Calculated properties

r2SCAN meta-GGA run on IrO2 (P42/mnm), Sb migration by the vacancy mechanism, on Ir's site, paired with a vacancy of Ir (remark: a structure wasn't relaxed in its final electronic state) finished: QTAIM charge of Sb in the ground-state configuration = 3.01 e, m_Sb, lowest-energy state = 0 μB, relaxation volume Ω_rel of the lowest-energy state = -0.9 Å3, minimum Sb-O distance in the ground state = 1.94 Å
RPBE run on Mg substituting for Co at the coincidence interface of Si-terminated CoSi2(111) with Ru(0001), one solute atom per 0.86 nm², matched at 7:13 surface cells, rotated by 5.2°, Ru strained by 2% and 2% (remark: the same calculation in r2SCAN missed its lab check; an idealized interface, with no sites tried inside the Ru; the conductor would break within itself first) finished: solute-induced change in the work of separation per solute atom in the Rice-Wang model, solute on the Ru side after fracture (negative = embrittling) = -0.01 eV
B2GP-PLYP-D3(BJ)//ωB97X-D3(BJ) run on gaseous MoO2H(iPr-amd), name: (N,N'-diisopropylacetamidinato)hydridodioxomolybdenum (remark: not checked against measurements) finished: VIE = 8.44 eV, IE_ad (rearranged cation structure) = 6.48 eV, adiabatic electron affinity (EA_a) = 0.79 eV, VDE (anion) = 1.84 eV
harmonic transition-state theory on optB88-vdW//rev-vdW-DF2 run on SiH₂I₂* → SiH₂I* + I* on the Si-terminated CoSi₂(111) surface with 1.8 PF₃/nm² preadsorbed, 1.12 nm² cell (remark: the same calculation in rev-vdW-DF2 missed its lab check on clean surfaces' barriers) finished: log10(k1/s⁻¹), forward step, T = 200 °C = 5.7, log10(k1/s⁻¹), forward step, T = 300 °C = 6.8, log10(k1/s⁻¹), forward step, T = 400 °C = 7.6, base-10 logarithm of the per-site reverse rate constant in s⁻¹ at 300 °C and unit coverages = -0.9